[DFT (r2SCAN)] Y2Al2C3 (R-3m), neutral Al vacancy: ΔM_tot per vacancy = 0.00 μ_B
[DFT (PBEsol)] Na3Ca2NbO6 (Fddd), neutral Nb vacancy: ΔM_tot per vacancy = 1 μ_B
[DFT (r2SCAN)] LaMn₃Ti₄O₁₂ (Im-3), neutral missing O atom: ΔM_tot per vacancy = 2.45 μ_B
[HSE06+D3] Sr₂SnS₃ (P-3m1), neutral missing S atom: ΔM_tot per vacancy = 0.00 μ_B
[DFT (r2SCAN)] Zr₁₀Ni₄Pt₆In₆Sb₃Te (P1), neutral missing In atom: ΔM_tot per vacancy = 0.77 μ_B
[r2SCAN+rVV10] Ra₃SnSi₃Se (Cm), neutral missing Se atom: ΔM_tot per vacancy = 0.00 μ_B
[DFT (r2SCAN)] Sr4CuFe3O12 (Im-3m), neutral O vacancy: ΔM_tot per vacancy = 1.91 μ_B
[r2SCAN+rVV10] InIr3Te2S3 (P212121), neutral Te vacancy: ΔM_tot per vacancy = 0.00 μ_B
[DFT (r2SCAN)] tetragonal Mo₂N, neutral missing N atom: ΔM_tot per vacancy = 0.00 μ_B
[DFT (r2SCAN)] Ba2Si2Se (C2/c), neutral Se vacancy: ΔM_tot per vacancy = 0.00 μ_B
[DFT (r2SCAN)] HgCdOSe (Pca21), neutral Cd vacancy: ΔM_tot per vacancy = 0.00 μ_B
[DFT (r2SCAN)] Sc6Al4N3 (P4/mmm), neutral Al vacancy: ΔM_tot per vacancy = 0.40 μ_B
[DFT (r2SCAN)] CaRh₃Ga₂ (P6/mmm), neutral missing Ca atom: ΔM_tot per vacancy = 0.00 μ_B
[DFT (r2SCAN)] HfTi₂Sn₃B₂O₉N₂ (P3), neutral missing N atom: ΔM_tot per vacancy = 1 μ_B
[DFT (r2SCAN)] Mn₃VN₄ (Pm-3m), neutral missing N atom: ΔM_tot per vacancy = 0.11 μ_B
[DFT (r2SCAN)] CuScS₂ (C2/m), neutral missing S atom: ΔM_tot per vacancy = 0.00 μ_B